Computed values

| Formula | Case | Theory | Remark | Free-surface segregation energy from a substitutional site in bulk RhAl (negative if bound), solute on the RhAl fracture surface [eV] |
|---|---|---|---|---|
| Cl on the Rh site at the coincidence interface between RhAl(110) and O-terminated α-quartz SiO2(0001) | solute coverage 1 atom per 1.25 nm², 10:6 coincidence cell, 0° rotation, SiO2 strained 0.9% and -1.1% | DFT (r2SCAN) | not checked against measurements; an idealized interface, with no sites tried inside the SiO2; the partner has distorted; a lower, rearranged form isn't counted; the conductor would break within itself first; the fracture surfaces are metastable; the bare oxygen-rich face may have a lower form | -5.69 |